Computed values

HSE06 run on Bi2OS2 (space group P4/nmm, #129), S_Bi, on the 2c site with fractional coordinates (0.25, 0.25, 0.63) finished: (+/0) charge transition level above the VBM = 0.56 eV, (+/0) charge transition level below the CBM = 0.72 eV, (0/−) charge transition level above the VBM = 0.73 eV, (0/−) charge transition level below the CBM = 0.56 eV
r2SCAN run on rhombohedral LAO (space group R-3c, #167), N_O-Hf_Al associate (remark: Hf_Al–N_O(+4) has rearranged away from the named sites; Hf_Al–N_O(+4) may not be converged) finished: (4+/2+) charge transition level above the VBM = 0.17 eV
HSE06 run on SrCa2BiN (space group P4/mmm, #123), V_N (remark: further charges may be stable) finished: (2+/+) charge transition level above the VBM = 0.43 eV, (2+/+) charge transition level below the CBM = 0.40 eV, (+/0) charge transition level above the VBM = 0.83 eV, (+/0) charge transition level below the CBM = 0.00 eV
r2SCAN with HSE06 band edges run on bixbyite indium(III) oxide (space group Ia-3, #206), Cl_O (remark: further charges may be stable) finished: (+/0) charge transition level above the VBM = 2.57 eV
HSE06 run on Ga4Sb3As (space group I-42m, #121), V_Sb, 4d position, fractional coordinates 0, 0.5, 0.25 finished: (+/−) charge transition level above the VBM = 0.37 eV, (+/−) charge transition level below the CBM = 0.50 eV
r2SCAN+rVV10 with HSE06 band edges run on BaAgTeF (space group P4/nmm, #129), vanadium-on-silver substitution finished: (2+/+) charge transition level above the VBM = 0.32 eV
DD-RSH-CAM run on pucherite (BVO), native vanadium interstitial (remark: further charges may be stable) finished: (5+/4+) charge transition level above the VBM = 0.81 eV, (3+/+) charge transition level above the VBM = 2.50 eV, (3+/+) charge transition level below the CBM = 2.01 eV
HSE06 run on Ag3NbSe2S2 (space group Cmm2, #35), Ag_Nb (remark: further charges may be stable) finished: (+/0) charge transition level above the VBM = 0.12 eV
HSE06 run on δ-strontium metasilicate, V_Si, Wyckoff site 2i, x = 0.38, y = 0.66, z = 0.71 finished: (+/0) charge transition level above the VBM = 1.45 eV, (+/0) charge transition level below the CBM = 4.74 eV, (0/−) charge transition level above the VBM = 1.77 eV, (0/−) charge transition level below the CBM = 4.42 eV
HSE06 run on Cu2HgSiTe2S2 (space group C2, #5), Fe_Cu finished: (+/0) charge transition level above the VBM = 0.98 eV, (+/0) charge transition level below the CBM = 0.03 eV
r2SCAN with HSE06 band edges run on α-lanthanum metaborate, B_i (remark: further charges may be stable) finished: (3+/+) charge transition level above the VBM = 3.20 eV, (3+/+) charge transition level below the CBM = 4.19 eV
r2SCAN+rVV10 with HSE06 band edges run on TiSnO3 (space group P21/m, #11), Nb_Ti finished: (+/0) charge transition level above the VBM = 2.36 eV, (+/0) charge transition level below the CBM = 0.73 eV
r2SCAN with HSE06 band edges run on InGaN2 (space group Pmc21, #26), N_i finished: (3+/2+) charge transition level above the VBM = 0.06 eV, (3+/2+) charge transition level below the CBM = 1.53 eV
DD-RSH-CAM run on Cu8SiSe6 (space group Pmn21), Cu on Si's site (remark: By its imaginary polar vibration the perfect crystal would distort at 0 K, and these numbers are for the undistorted form) finished: (−/2−) charge transition level above the VBM = 0.39 eV, (−/2−) charge transition level below the CBM = 1.18 eV
r2SCAN with HSE06 band edges run on Li7TaO6 (space group R3, #146), W_Ta finished: (+/0) charge transition level above the VBM = 4.02 eV, (+/0) charge transition level below the CBM = 2.08 eV, (0/−) charge transition level above the VBM = 4.88 eV, (0/−) charge transition level below the CBM = 1.22 eV, (−/2−) charge transition level above the VBM = 5.92 eV, (−/2−) charge transition level below the CBM = 0.17 eV
r2SCAN with HSE06 band edges run on Ag2Zr(SeO3)2F2 (space group Cmce), Nb on Zr's site (remark: further charges may be stable) finished: (+/−) charge transition level above the VBM = 2.31 eV, (+/−) charge transition level below the CBM = 1.45 eV
HSE06 run on TlDySe2 (space group R-3m, #166), Pb_Tl (remark: 4f levels left out) finished: (+/0) charge transition level above the VBM = 1.24 eV, (+/0) charge transition level below the CBM = 0.46 eV, (0/−) charge transition level above the VBM = 1.34 eV, (0/−) charge transition level below the CBM = 0.36 eV
HSE06 run on In4As3P (space group Pmm2, #25), V_P (remark: further charges may be stable) finished: (3+/+) charge transition level above the VBM = 0.15 eV, (3+/+) charge transition level below the CBM = 0.49 eV, (+/−) charge transition level above the VBM = 0.58 eV, (+/−) charge transition level below the CBM = 0.05 eV
r2SCAN+rVV10 with HSE06 band edges run on InGa3As4 (space group P-43m), In vacancy (remark: further charges may be stable) finished: (3+/+) charge transition level above the VBM = 0.22 eV, (3+/+) charge transition level below the CBM = 0.78 eV
r2SCAN with HSE06 band edges run on NiAs-type barium oxide, S_O finished: (2+/0) charge transition level above the VBM = 0.87 eV